Calculated properties

DFT (r2SCAN) run on Pb3TeSeBr2 (P-1, No. 2) finished: formation energy = -0.82 eV per atom
PET-OMat-S (machine-learned potential) run on Ca2SiTe4 (Cmmm, No. 65) finished: shear modulus (Hill average) = 15.54 GPa, Young's modulus (Hill average) = 39.27 GPa, highest zone-centre vibration of the computed cell = 279.6 cm⁻¹, Poisson's ratio (Hill average) = 0.264, longitudinal speed of sound in a polycrystal = 3.379 km/s, transverse speed of sound in a polycrystal = 1.915 km/s
vdW-DF3-opt1 run on Ni6Zn2C (nickel zinc carbide) (Fm-3m, No. 225) finished: density of states within about 0.4 eV of the Fermi level = 0.473 states/eV per atom
AM05 run on chalcopyrite copper indium selenide, arsenic incorporated on the selenium sublattice, 1 out of 16 (remark: doubtful: it includes the strain energy of another functional's geometry) finished: substitution energy = 1.03 eV
DFT (PBEsol) run on V-Mo-Pd compound V3Mo2Pd (P4/mmm, No. 123), neutral molybdenum-on-vanadium antisite (next to 8 Mo and 6 V), 24-atom host supercell, chemical potentials taken from the elemental phases finished: formation energy = 0.28 eV
hybrid DFT (HSE06) run on enargite Cu3AsS4, indium incorporated on the copper sublattice (site 2 of 2), 1 out of 12 (remark: doubtful: it includes the strain energy of another functional's geometry) finished: substitution energy = 1.37 eV
DFT (r2SCAN) run on Hf3ZrN (hafnium zirconium nitride) (Pm-3m, No. 221) finished: density of states within about 0.4 eV of the Fermi level = 0.818 states/eV per atom
hybrid DFT (HSE06) run on CaYSc2Se4 (calcium yttrium scandium selenide) (P2/m, No. 10), neutral yttrium-on-calcium antisite, 32-atom host supercell, chemical potentials taken from the elemental phases (remark: doubtful: it includes the strain energy of another functional's geometry) finished: formation energy = 0.33 eV
DFT (PBEsol) run on Sr2MgSb2 (Cmc21), (110) surface, 9.2 Å film finished: surface energy = 0.83 J/m²
MACE-MPA-0+D3(BJ) (machine-learned potential) run on In4P3As (R3m), (11-20) surface, 10.5 Å film finished: surface energy = 0.74 J/m²
WC run on Ti-W compound Ti3W (Cmcm, No. 63), (0 0 1) slab, 4.4 Å thick film (remark: doubtful: it includes the strain energy of another functional's geometry) finished: surface energy = 2.22 J/m²
DFT (r2SCAN) run on ordered In0.125Ga0.375Al0.5P (R3m, No. 160), lead incorporated on the aluminum sublattice (site 2 of 4), 1 out of 12 finished: lattice constant a = 3.929 Å, lattice constant c = 76.90 Å, mean distance from the doped site to its 4 nearest neighbours = 2.677 Å, change in volume per atom = 1.706 %
MACE-MPA-0 (machine-learned potential) run on Ca-Cu-Al compound Ca3Cu2Al7 (C2/m, No. 12), (1 0 0) slab, 13.5 Å thick film finished: surface energy = 0.90 J/m²
r2SCAN+D3(BJ) run on Pd-Au-Sn compound Pd4Au3Sn2 (C2/m, No. 12), (0 1 0) slab, 4.1 Å thick film (remark: doubtful: it includes the strain energy of another functional's geometry) finished: surface energy = 1.45 J/m²
hybrid DFT (HSE06) run on (1 0 0) Cd3S2Te surface (Imm2, No. 44), 6.4 Å thick film finished: theoretical band gap = 2.52 eV
optB88-vdW run on YSc2PtGa3Ge2 (Amm2) finished: density of states within about 0.2 eV of the Fermi level = 0.470 states/eV per atom